Computed values

Crystal  Symmetry  Case  Functional  Result
monoclinic ordered Si$_{0.5}$Ge$_{0.125}$Sn$_{0.375}$  P2  -  PBEsol  near-Fermi-level density of states (DOS, window half-width ≈ 0.2 eV) 0.040 states/eV per atom
Sc2NiAl  P4/mmm  on the lattice of Sc2NiIn  r²SCAN  near-Fermi-level density of states (DOS, window half-width ≈ 0.2 eV) 0.588 states/eV per atom
NaCl-type indium(II) telluride  -  -  PBEsol  near-Fermi-level density of states (DOS, window half-width ≈ 0.2 eV) 0.469 states/eV per atom; mean magnitude of the group velocity on the Fermi surface 9.913 10⁵ m/s
orthorhombic intermetallic YLa$_{2}$Al$_{2}$  Cmmm  -  HISS  near-Fermi-level density of states (DOS, window half-width ≈ 0.2 eV) 0.850 states/eV per atom